Computed values

ZnO (zinc oxide), N substitutional on O complexed with a Li substitutional on Zn, charge -1, spin 1/2, about C3v symmetry, nucleus: Zn with 1 N at 1.93 Å and 3 O at 1.98 to 2.02 Å, 1.93 Å from the atom with the most spin, mean of 3 alike | HSE (remark: the isotropic part lacks core polarization) | isotropic hyperfine coupling constant of ⁶⁷Zn -25.7 MHz | Zn-67 anisotropic HFCC A_dip (A∥ = A_iso + 2A_dip) -2.30 MHz